compound  space group  case  theory  remark  result
uncovered (110) face of molybdenum  -  O atom (bonded to C and Si, and to Mo of the surface) of intact adsorbed SiMe3(OEt), coverage 0.89 × 10¹⁴ cm⁻²  r2SCAN on r2SCAN+rVV10 geometries  -  Bader charge of O (ground state) -1.39 e; Bader charge of O (with the core hole, counting its charge) -0.83 e; adsorbate's gain of Bader electrons with the core hole (which overstates the charge transfer) 0.36
CH2NH adsorbed on Ni/Si-terminated NiSi(010) (axes b < a < c)  -  -  rev-vdW-DF2  -  shortest bond from adsorbate C to surface Si 1.93 Å; shortest bond from adsorbate N to surface Si 1.79 Å; shortest bond from adsorbate N to surface Ni 2.17 Å; C-H bond length within the adsorbate 1.10 Å; C-N bond length within the adsorbate 1.47 Å; N-H bond length within the adsorbate 1.02 Å
GeH4 on α-quartz SiO2(0001) with 9.7 geminal silanols per nm²  -  molecular adsorption, coverage 0.70 nm⁻²  r2SCAN+rVV10  this method missed its lab check  adsorption energy (negative if bound) -0.21 eV
monoclinic HfO2  P21/c  interstitial Cu, charge +1  DFT-r2SCAN  -  Bader charge of O (one atom 3.3 Å from the defect's centre) -1.30 e; Bader charge of Hf (one atom 3.3 Å from the defect's centre) 2.67 e
added Co atom in organosilicate glass (SiCOH), methyl-to-silicon ratio 2:3  -  for q = -1, averaged over cells with only the lowest-energy site of each counted  DFT-r2SCAN  the glass is a bond-switching model  Bader charge of Co 0.35 e; net spin moment 2 μB
an extra N atom in amorphous Ta36Si14N50  -  in one cell, at the highest saddle of the easiest endless path, with nearby atoms Si 1.66, Ta 2.03, Ta 2.05 Å away, without zero-point energy  RPBE on rescaled r2SCAN geometries  not checked against measurements; a cell of the glass isn't fully settled; exchange with the host's own atoms wasn't searched, and may be easier; for H in metallic glasses such barriers are mostly above the measured ones; a learned potential made the glass  activation energy of permeation (per atom, from N2 gas) 1.27 eV; activation energy of diffusion 2.47 eV
the bcc W(110) / 4 atomic planes of bcc Ta(110) / fcc Cu(111) junction  -  listed from the bottom up, matched at 7:7:9 surface cells, strained by up to 3.8%, each crystal's close-packed rows turned from the last one's by 0° then 6°  DFT-PBEsol  the same calculation in r2SCAN missed its lab check; an idealized interface  work of adhesion (between the lower W and the Ta) 6.49 J/m²; work of adhesion (between the Ta and the upper Cu) 3.75 J/m²
gaseous GeH3Ph  -  name: phenylgermane  PBE0-D3(BJ)//ωB97X-D3(BJ)  not checked against measurements  vertical ionization energy 9.06 eV; adiabatic ionization energy 8.85 eV
gas-phase negative ion formation via e⁻ + CoCl(CO)2 → Co(CO)2⁻ + Cl  -  -  CCSD(T)//ωB97X-D3(BJ)  not checked against measurements; a ground state's spin is unsure  thermochemical threshold energy at 0 K 3.04 eV
amorphous InGaZnO4  -  O atom (bonded to 3 In; 3.47 Å from the defect) at interstitial H (charge -1; as H on metal; nearest metals In at 1.9 Å, Ga at 2.0 Å, Zn at 2.6 Å, Ga at 3.1 Å and Zn at 3.4 Å)  DFT-r2SCAN  not checked against measurements; a learned potential made the glass; usually not the lowest form at this charge; without the cell's charged background, about 0.2 eV higher per unit of positive charge; with the core hole its sign may differ  initial-state O 1s binding-energy shift (relative to its element's mean in the defect-free film) -0.06 eV; initial-state O 1s binding-energy shift (relative to the same atom without the defect) -0.19 eV
reaction 1/2 NiSi(s) + SiH2Cl2(g) → 1/2 NiSi2(s) + 1/2 SiCl4(g) + H2(g)  -  -  rev-vdW-DF2  not checked against measurements  electronic reaction energy -0.10 eV; reaction free energy with each gas at 1 bar (200 °C) -0.29 eV; reaction free energy with each gas at 1 bar (300 °C) -0.32 eV; reaction free energy with each gas at 1 bar (400 °C) -0.35 eV
polar orthorhombic (Pca21) ZrO2 with Ba on 3.12% of the cation sites and compensating vacancies on 1.56% of the O sites  -  stress-free, one quasi-random Zr31BaO63 cell, lowest unconstrained path found for polarization reversal in 32 formula units  r2SCAN+rVV10  not checked against measurements  switching barrier 46.8 meV per formula unit
gas-phase reaction GeF → Ge + F  -  -  r2SCAN-D4//PBE0-D3(BJ)  -  bond dissociation enthalpy at 298 K 512.3 kJ/mol
system of two uncharged Sn atoms in free space  -  lowest-energy electronic solution found, vs. two non-interacting atoms  scalar-relativistic PBE0  not checked against measurements  interaction energy (1.4 Å apart) 48.14 eV; interaction energy (1.5 Å apart) 31.19 eV; interaction energy (1.6 Å apart) 20.07 eV; interaction energy (1.8 Å apart) 7.711 eV; interaction energy (2 Å apart) 2.150 eV; interaction energy (2.2 Å apart) -0.591 eV
A-La2O3  -  point defect Zn_La, spin magnetic moments of 1 and 0 μB in charge states -2 and -3, respectively  HISS  one charge is never the lowest (negative U); such values missed their lab check  vertical photoionization energy (electron release from charge -3) 2.62 eV
gas-phase PtOBr2 fragmenting into PtBr2 and atomic oxygen  -  -  B2GP-PLYP-D3(BJ)//ωB97X-D3(BJ)  not checked against measurements; a ground state's spin is unsure  bond dissociation energy at 0 K 2.64 eV
gaseous BF2Br  -  name: bromodifluoroborane  PBE0-D3(BJ)//ωB97X-D3(BJ)  not checked against measurements; the ion is at best metastable  adiabatic electron affinity 0.14 eV; anion vertical detachment energy 1.87 eV
PH(ads) → H(ads) + P(ads) on δ-Ni2Si(100) (Ni-terminated, cell axes b < a < c)  -  -  harmonic transition-state theory on r2SCAN+rVV10//rev-vdW-DF2  the same calculation in rev-vdW-DF2 missed its lab check on barriers  log10 of the forward rate constant in s⁻¹ (200 °C) 12.8; log10 of the forward rate constant in s⁻¹ (300 °C) 12.9; log10 of the forward rate constant in s⁻¹ (400 °C) 13.0
a rearranged form of amorphous Si3N4 with NH2 and NH, after adsorbing 5.2 HF per nm²  -  1.16 nm² cell  r2SCAN+rVV10  a rebuilt layer, which a real surface needn't reach; from a provisional projection; one patch of a glass that a learned potential made  mean H-N ICOHP (added H bonded to 1 N) -8.94 eV; mean H-N bond order ICOBI (added H bonded to 1 N) 0.86
H-terminated Si(110) (apart from the reaction site)  -  band of the antisymmetric Si-H stretch of SiH3 bonded to Si (2 modes per cell) at the reacting site before the step Si2H5* → SiH* + SiH4(g) (at two bonded surface atoms (Si-Si2H5 and Si-H)), cell area 1.3 nm²  DFT-PBEsol  not checked against measurements  infrared intensity (per cell, field normal to the surface) 25 km/mol
Al(CH3)2ClF* + TiF3* -> Ti(CH3)F3* + Al(CH3)ClF* on γ-TiAl(110) with Al termination  -  -  harmonic transition-state theory on RPBE//rev-vdW-DF2  may include the slab's own magnetism; the saddle is only one stage's, and another may be higher; the barrier may be too low, as DFT didn't follow the whole path; DFT didn't follow the whole path  log10 of the forward rate constant in s⁻¹ (200 °C, per site at unit coverages) 2.0; log10 of the forward rate constant in s⁻¹ (300 °C, per site at unit coverages) 3.7; log10 of the forward rate constant in s⁻¹ (400 °C, per site at unit coverages) 4.9
In-doped SiGe (F-43m, 7.3×10²⁰ cm⁻³, 3.12% of Ge sites substituted)  -  neutral dopants arranged periodically in an ordered alloy, fixed undoped r2SCAN cell, without spin-orbit interaction  LAK on r2SCAN geometries  not checked against measurements  Fermi level below the valence band edge (undoped host with as many holes in jellium) 0.289 eV
clean C54-TiSi2(001)  -  surface Ti atom (bonded to 8 Si, and to Xe of the adsorbate; 0.1 Å below the adsorbate-free surface's top heavy atom) beside reacted XeF2 (split into Xe (on Ti) and 2 × F (on Ti)), coverage 0.64 × 10¹⁴ cm⁻²  r2SCAN ΔSCF on r2SCAN+rVV10 geometries  its lab check passed, but had no case like this; the thin slab distorts; the surface is metastable, as it has a lower form; its calibration, in a metal, may not carry over; other products may be lower  core-level Ti 2p3/2 binding energy (from the Fermi level, calibrated to one measured line) 453.70 eV
Hf0.5Zr0.5O2 in the centrosymmetric orthorhombic Pbcn structure with vanadium substituting for 6.25% of the cations and nitrogen for 3.12% of the anions  -  fully relaxed, single Hf15Zr15V2O62N2 SQS  DFT-r2SCAN  not checked against measurements  energy relative to the polar Pca21 phase 24.9 meV per formula unit